Calculated properties

IrSn2 in Fm-3m, Zn substituting for Sn, 1 in 16 by r²SCAN → density of states within about 0.4 eV of the Fermi energy 0.435 states/eV per atom
CaCuSn in P4/nmm by HSE → density of states within about 0.4 eV of the Fermi energy 0.392 states/eV per atom
MnFe2Si in Fm-3m by r²SCAN → density of states within about 0.4 eV of the Fermi energy 0.685 states/eV per atom, degree of spin polarisation around EF 91.23 %, largest local magnetic moment (spin contribution) 2.789 μB
LaYSbTe in R3m, lead replacing antimony (PbSb), 1-in-7 replacement by HSEsol → density of states within about 0.4 eV of the Fermi energy 0.347 states/eV per atom
NbVMoSi2 in Cmmm by r²SCAN → density of states within about 0.4 eV of the Fermi energy 0.658 states/eV per atom, formation energy referenced to the P4/mbm phases of Nb2MoSi2 and V2MoSi2 19.17 meV/atom
Zr3CN2 in P-6m2 by SCAN → density of states within about 0.4 eV of the Fermi energy 0.251 states/eV per atom
V3S5 in P1, neutral sulfur-site vacancy (v_S) (site 1 of 10), 32-atom simulation cell by r²SCAN (remark: doubtful: the average over energy may be far from the value at the Fermi level itself, and can even change the other way) → density of states within about 0.4 eV of the Fermi energy 0.367 states/eV per atom, degree of spin polarisation around EF 26.23 %
Cd3Y4Ag in P4/mmm by GGA-PBEsol → density of states within about 0.4 eV of the Fermi energy 0.947 states/eV per atom
TaMoIr2 in P4/mmm, neutral iridium-site vacancy (VIr), 32-atom simulation cell by r2SCAN+SOC → density of states within about 0.4 eV of the Fermi energy 0.739 states/eV per atom
CoPtGe4 in R-3m, gallium replacing platinum (GaPt), 1-in-4 replacement by LDA → density of states within about 0.4 eV of the Fermi energy 0.399 states/eV per atom
Sc4P3Te in P6_3/mmc, selenium replacing phosphorus (SeP) (site 1 of 2), 1-in-18 replacement by r2SCAN+SOC → density of states within about 0.4 eV of the Fermi energy 0.301 states/eV per atom
Ta3WMo2N4 in P4mm by GGA-PBEsol → density of states within about 0.4 eV of the Fermi energy 0.335 states/eV per atom
BiGaSnTe in R3m, Si substituting for Sn, 1 in 7 by LDA → density of states within about 0.4 eV of the Fermi energy 0.121 states/eV per atom
Sc3CoAu2 in P4/mmm, niobium replacing scandium (NbSc) (13-fold site), 1-in-12 replacement by HSE → density of states within about 0.4 eV of the Fermi energy 0.478 states/eV per atom, degree of spin polarisation around EF 9.27 %, largest local magnetic moment (spin contribution) 1.815 μB
ScVF6 in Fm-3m, neutral antisite scandium on the vanadium sublattice (Sc_V), 32-atom simulation cell by LDA+U → density of states within about 0.4 eV of the Fermi energy 0.249 states/eV per atom, degree of spin polarisation around EF 100 %, net spin magnetic moment per cell 6 μB, largest local magnetic moment (spin contribution) 1.862 μB
Ca2Ni3CuGa4 in P-4m2, neutral nickel-site vacancy (VNi) (5-fold site), 30-atom simulation cell by LDA → density of states within about 0.4 eV of the Fermi energy 0.564 states/eV per atom
ordered Zr1.75Ti0.25Co in Imma, two solute atoms far from each other by r²SCAN → density of states within about 0.4 eV of the Fermi energy 1.060 states/eV per atom, pair interaction energy (negative = attractive) 0.046 eV
MoRu5 in P-6m2, tungsten replacing molybdenum (WMo), doped with 25% tungsten by r²SCAN → density of states within about 0.4 eV of the Fermi energy 0.872 states/eV per atom
NbAu6Zn in P4/mmm by r²SCAN → density of states within about 0.4 eV of the Fermi energy 0.767 states/eV per atom
TiMo3S6Te2 in P1 by r2SCAN+D3(BJ) → density of states within about 0.4 eV of the Fermi energy 0.348 states/eV per atom
Y5Ge3 in P63/mcm, Pt substituting for Ge, 1 in 12 by GGA-PBEsol → density of states within about 0.4 eV of the Fermi energy 0.715 states/eV per atom
LaYRu2Zn in Cm, titanium replacing yttrium (TiY), 1-in-6 replacement by HISS → density of states within about 0.4 eV of the Fermi energy 0.436 states/eV per atom
Sr2Ag5Zn5 in Pmmm, calcium replacing strontium (CaSr) (next to 10 Ag and 8 Zn), 1-in-4 replacement by GGA-PBEsol → density of states within about 0.4 eV of the Fermi energy 0.436 states/eV per atom
Sc4AsTeSe3 in Cm by HSE → density of states within about 0.4 eV of the Fermi energy 0.276 states/eV per atom, formation energy referenced to the I4/m phases of Sc4AsSe4 and Sc4AsTe4 22.51 meV/atom